Computed values

Task: estimate the r2SCAN meta-GGA result for the Pt2Cu(100) surface (space group Cmcm) (5.6 Å thick film).
Answer: density of states within about 0.2 eV of the Fermi energy 1.266 states/eV per atom

Q: What does r2SCAN meta-GGA give for the Sc2C(11-20) surface (space group P-3m1) (11.5 Å thick film)?
A: The calculated band gap is 0.00 eV.

Task: estimate the r2SCAN meta-GGA result for LaAgOSe (space group P4/nmm).
Answer: hole conductivity effective mass (directional harmonic mean) 0.537 mₑ

Task: estimate the r2SCAN meta-GGA result for the AuGaS2(11-20) surface (space group R-3m) (3.6 Å thick film).
Answer: IP 6.38 eV

Q: What does HISS give for the inverse Heusler Fe2CoAl(110) surface (4.0 Å thick film) (remark: doubtful: the cells may be in different spin or electronic states, so their differences needn't come from the stated change)?
A: The total magnetic moment per atom is 1.87 μ_B/atom.

Task: estimate the vdW-DF-C09 result for Tl2HfCl4I2 (space group C2/m).
Answer: average volume per atom 30.3 A^3/atom

Q: What does HSE06 hybrid DFT give for the GaAl4PSb4(100) surface (space group Imm2) (6.4 Å thick film)?
A: The electron affinity (EA) is 4.76 eV.

Q: What does r2SCAN meta-GGA give for CoCu4 (space group R-3m)?
A: The calculated band gap is 0.00 eV.

Q: What does r2SCAN meta-GGA give for Hf4Ta4MnRu7 (space group P-43m)?
A: The average volume per atom is 16.0 A^3/atom.

Q: What does GGA-PBEsol give for BaFe2Ga5 (space group C2/m)?
A: The total magnetic moment per atom is 0.28 μ_B/atom.

Task: estimate the HSE03 result for Pb substituting for Au (site 4 of 4) in Ba2Au5As3 (space group C222) (1 in 15).
Answer: density of states within about 0.4 eV of the Fermi energy 0.323 states/eV per atom

Task: estimate the MACE-MPA-0 (machine-learned potential) result for Ir replacing Cu (IrCu) in Cu3Sn (space group P63/mmc) (1 of 18 replaced).
Answer: energy of substitution -0.17 eV

Q: What does HSE06 hybrid DFT give for Sn substituting for Ge (9-fold site) in WCoGe (space group P31m) (1 in 9)?
A: The largest on-site spin moment is 1.697 Bohr magnetons.

Q: What does DFT-LDA give for the neutral S vacancy (VS) in BeCdSSe (space group P3m1) (36-atom simulation cell, with respect to the elemental phases) (remark: doubtful: it includes the strain energy of another functional's geometry)?
A: The energy of formation is 3.45 eV.

Q: What does r2SCAN meta-GGA give for the Pt3Ag2(10-11) surface (space group R-3m) (7.2 Å thick film)?
A: The density of states within about 0.2 eV of the Fermi energy is 1.021 states/eV per atom.

Task: estimate the HSE03 result for the MgZn2Se3(100) surface (space group I-4m2) (10.1 Å thick film) (remark: doubtful: it includes the strain energy of another functional's geometry).
Answer: specific surface energy 0.40 J m⁻²